DFT (PBEsol) gives NaCrTiS₄ (Cm) (under an applied pressure of 10 GPa) a maximum atom-resolved spin moment of 2.405 μB.

HSE06+D3(BJ) predicts that zirconium ditelluride (ZrTe₂) (R3̄m) (ε_[112̄0] = -1.2%, uniaxial) has an electronic density of states near the Fermi level (within about 0.2 eV) of 0.213 states/eV per atom, a mean magnitude of the group velocity on the Fermi surface of 6.068 10⁵ m/s, a strain energy per atom of 1.000 meV per atom and a uniaxial stress (tension positive) of -0.806 GPa.

evGW0@PBEsol gives hafnium disulfide (HfS₂) (R3̄m) (ε_[0001] = -1%, uniaxial) (remark: doubtful: the step to a band edge, which was taken from another method's bands, may not hold here) a computed energy band gap of 2.00 eV. Measurements on unstrained HfS2 (C6) find a band gap of 1.96 eV (indirect).

PET-OMat-S (machine-learned potential) predicts that Mg2Rh3In (Cmmm) has an enthalpy of formation of -0.49 eV atom⁻¹.

r²SCAN+SOC gives MnAg₃S₄ (I4̄2m) an electronic density of states near the Fermi level (within about 0.4 eV) of 0.355 states/eV per atom, a maximum atom-resolved spin moment of 2.464 μB and a maximum absolute local orbital moment of 0.012 μB.

DFT (PBEsol) predicts that Mg2SnGeAs3P (P1) has a harmonic mean of the directional hole effective masses of 0.175 m0, a VRH shear modulus G of 24.17 GPa, an E_Hill of 63.42 GPa, a maximum zone-centre vibrational frequency of the computational cell of 352.4 1/cm, a mixing energy relative to Mg₂SnGeP₄ and Mg₂SnGeAs₄ in the I4̄ structure of 1.460 meV per atom and a νH of 0.312.

HISS gives manganese diantimonide (MnSb₂) (I4/mcm) (remark: without LO-TO splitting) a highest-frequency Γ mode without LO–TO splitting of 189 1/cm.

r2SCAN meta-GGA gives WMoSn (I4/mmm) (+0.5% (001) biaxial strain) an a of 3.212 Å, a cell length c of 21.86 Å, a density of 11.73 g/cm3, a mean nearest-neighbour (NN) spacing of 2.741 Å, a shortest W–X distance (X in the first shell) of 2.684 Å and a distance from tungsten to the furthest atom in its first coordination sphere of 3.219 Å.

r2SCAN meta-GGA predicts that Ta2MnFeRu4 (I4/mmm) has an atomic volume of 14.6 Å³/atom.

PBE0 gives CuAu-ordered In₀.₅Ga₀.₅Sb (m/n superlattice, m = 1, n = 1) a computed energy band gap of 0.91 eV. Experiment gives In0.5Ga0.5Sb (alloy, F-43m) a band gap of 0.34 eV.

DFT-LDA gives rutile ruthenium dioxide an electronic density of states near the Fermi level (within about 0.2 eV) of 0.575 states/eV per atom.

r2SCAN meta-GGA gives scandium(III) telluride (Sc₂Te₃) (Immm) (remark: without LO-TO splitting) a highest-frequency Γ mode without LO–TO splitting of 240 1/cm.

r2SCAN meta-GGA predicts that IrPt₂Al₂ (P3̄m1) has an enthalpy of formation of -0.85 eV atom⁻¹.

HSE06 hybrid DFT gives BaLa₂Ga₃ (P4/mmm) a lowest ω_opt(Γ) (< 0 if imaginary) of 50.88 1/cm.

mBEEF gives AuAg2In (I4/mmm) an enthalpy of formation of -0.14 eV atom⁻¹.

DFT (PBEsol) predicts that silicon-III (-0.5% (111) biaxial strain) has a strain energy per atom of 0.532 meV per atom and a mean biaxial stress (tension positive) of -0.967 GPa.